DFT results

At the HSE06 level, a nitrogen-for-arsenic substitution adjacent to a tin-for-gallium substitution in GaAs (charge 0, spin 1/2, about C3v symmetry, nucleus: Sn with 1 N at 2.37 Å and 3 As at 2.67 to 2.68 Å, part of the defect, 2.37 Å from the atom with the most spin) (remark: the isotropic part lacks core polarization) shows a Fermi contact term of the ¹¹⁹Sn hyperfine interaction of -8541 MHz and an anisotropic part (A∥ − a)/2 of the ¹¹⁹Sn hyperfine interaction of -27.5 MHz.
According to HSE06, an indium-for-tin substitution adjacent to an antimony-for-tin substitution in tetragonal rutile SnO₂ (charge +1, spin 1/2, about Cs symmetry, nucleus: Sn with 6 O at 2.01 to 2.17 Å, 2.17 Å from the atom with the most spin) (remark: the isotropic part lacks core polarization) has a Fermi contact term of the ¹¹⁹Sn hyperfine interaction of 102 MHz and an anisotropic part (A∥ − a)/2 of the ¹¹⁹Sn hyperfine interaction of 5.52 MHz.
According to PBEsol on HSE06 geometries, substitutional tin adjacent to a single vacancy in C (Fd-3m) (charge 0, spin 1, about D3d symmetry, nucleus: Sn with 6 C at 2.09 Å, part of the defect, 2.09 Å from the atom with the most spin) (remark: the isotropic part lacks core polarization) has a Fermi contact term of the ¹¹⁹Sn hyperfine interaction of 534 MHz and an anisotropic part (A∥ − a)/2 of the ¹¹⁹Sn hyperfine interaction of -11.8 MHz.
At the DD-PBE0 on HSE06 geometries level, an arsenic-for-silicon substitution adjacent to a tin-for-silicon substitution in alpha-quartz SiO₂ (P3₂21) (charge 0, spin 1/2, about C1 symmetry, nucleus: Sn with 4 O at 1.90 to 1.93 Å, part of the defect, 3.25 Å from the atom with the most spin) (remark: this charge is never the stable one; the isotropic part lacks core polarization) shows a Fermi contact term of the ¹¹⁹Sn hyperfine interaction of -9.33 MHz and an anisotropic part (A∥ − a)/2 of the ¹¹⁹Sn hyperfine interaction of -0.99 MHz.
According to DD-PBE0 on HSE06 geometries, a calcium-for-gallium substitution adjacent to a tin-for-gallium substitution in GaN (charge +1, spin 1/2, about C1 symmetry, nucleus: Sn with 4 N at 2.00 to 2.05 Å, part of the defect, 4.9 Å from the atom with the most spin) (remark: rough, as it's sensitive to the k-mesh; the isotropic part lacks core polarization) has a Fermi contact term of the ¹¹⁹Sn hyperfine interaction of 1.16 MHz and an anisotropic part (A∥ − a)/2 of the ¹¹⁹Sn hyperfine interaction of -0.20 MHz.